Calculated properties

1. gas-phase dissociative ionization e⁻ + Mg(NH2)(OiPr) → Mg(OiPr) + NH2⁺ + 2 e⁻: B2GP-PLYP-D3(BJ)//ωB97X-D3(BJ) (remark: not checked against measurements) 0 K thermochemical threshold energy 14.56 eV
2. AlN(10-10), with one NH2 on each top Al and one H on each top N, after replacing 2.2 NH2 per nm² by Cl, 0.93 nm² cell: r2SCAN+rVV10 (remark: from a provisional projection) mean ICOHP per Cl–Al bond, added Cl with 1 Al neighbours -6.71 eV, mean BO(Cl–Al) by ICOBI, added Cl bonded to 1 Al 0.76
3. carborundum in P6_3mc, one Hf atom replacing one Si atom at the (3,1)-type single Shockley SF on (0001), 4H, Zhdanov notation read toward the Si face, charge state 0, relative to the same defect on the bulk cubic site: HSE06 on r2SCAN geometries (VASP) (remark: not checked against measurements) relative energy of the site in a cubic-stacked layer 0.9 Å from the fault centre towards the anion-terminated face 0.209 eV, segregation energy in a hexagonally stacked layer 1.6 Å from the fault centre towards the cation face 0.193 eV, segregation energy in a hexagonally stacked layer 4.1 Å from the fault centre towards the cation face -0.011 eV
4. SiCl2OH(ads) on Si-terminated MoSi2(112), tetragonal phase: RPBE//rev-vdW-DF2 (remark: the same calculation in rev-vdW-DF2 missed its lab check) formation energy referenced to gas-phase H2O, SiH4, HCl and H2 -2.28 eV